- surface-hydroxylated m-HfO₂(001) (7.6 OH_br/nm²), C atom (in C6H17HfN2O; bonded to 3 H and C; one of 2 alike) of the adsorbed product of the step O-Hf(NEtMe)3* + H2O → O-Hf(NEtMe)2(OH)* + HNEtMe (earlier: Hf(NEtMe)4 binds at O-H and loses NEtMe as HNEtMe), areal coverage of 0.95 per square nanometer: r²SCAN on r²SCAN+rVV10 geometries (remark: the product may have lower forms) Bader charge on C in the ground state -0.03 e, C Bader charge (core-hole state, incl. hole charge) -1.12 e, Bader electrons gained by the adsorbate upon core-hole creation (overestimates the charge transfer) 0.10, spread of initial-state C 1s binding-energy shifts over like sites (maximum minus minimum) 0.22 eV
- Mo(110) with adsorbed cyclo-CH₂CH₂CH₂CHCHCH: r²SCAN+rVV10//rev-vdW-DF2 (remark: the same calculation in rev-vdW-DF2 missed its lab check) E_f (vs. CH₄(g), H₂(g)) 4.11 eV